According to DFT-PBE, the (100) surface of monoclinic GaAlO3 (C2/m) (11.7 Å film) has an electron affinity of 3.6 eV.
At the r2SCAN+D3(BJ) level, the (010) surface of InGaAs2 (Cm) (6.2 Å film) shows an electron affinity of 4.6 eV.
According to DFT-PBEsol, the (100) surface of CdHgS2 (Pca21) (10.8 Å film) has an electron affinity of 4.8 eV.
At the rev-vdW-DF2 level, a two-dimensional (2D) nanosheet of ScAgP2S6 (P-31c) (1 layer) shows an electron affinity of 4.4 eV.
At the optB86b-vdW level, the (100) surface of B3Sb2As (Imm2) (3.6 Å film) shows an electron affinity of 4.2 eV.
At the DFT-PBE level, the (001) surface of Ag4WO4 (I4/mmm) (9.7 Å film) shows an electron affinity of 3.8 eV.
According to HSE06+D3(BJ), the (11-20) facet of Al2GaP2As (P3m1) (3.9 Å film) has an electron affinity of 3.4 eV.
At the rev-vdW-DF2 level, a two-dimensional (2D) nanosheet of platinum sulfide PtS2 (P-3m1) (4 layers) shows an electron affinity of 5.0 eV.
At the DFT-PBE level, the (010) facet of Ga2AlAs2Sb (Cm) (4.2 Å film) shows an electron affinity of 3.7 eV.
According to DFT-PBEsol, the (101) facet of tetragonal GeO2 (12.1 Å film) has an electron affinity of 5.6 eV.
According to revPBE+D3(BJ), the (11-20) facet of indium gallium phosphide InGaP2 (P3m1) (8.0 Å film) has an electron affinity of 3.6 eV.
According to DFT-HSE06, the (10-10) surface of Mg2ZnO3 (P-3m1) (7.8 Å film) has an electron affinity of 3.8 eV.